Computed values

formula & space group & functional & volume per atom [Å³ per atom] \\
\hline
Ga3InS3Se & No. 160 & r2SCAN+rVV10 & 23.5 \\
AlBeRe3Si4 & No. 129 & DFT (r2SCAN) & 12.7 \\
LiGaGe2N4 & I-4 & r2SCAN+rVV10 & 10.8 \\
Br6Na2Zr & No. 162 & r2SCAN+rVV10 & 29.4 \\